Calculated properties

bismuth lead tantalum oxide (BiPb$_2$TaO$_6$) (I4/m) | MACE-MPA-0 (machine-learned potential) | average volume per atom 15 Å³/atom
cesium beryllium antimonide (CsBe$_4$Sb$_3$) (P4/mmm) | SevenNet-0 (machine-learned potential) | average volume per atom 24 Å³/atom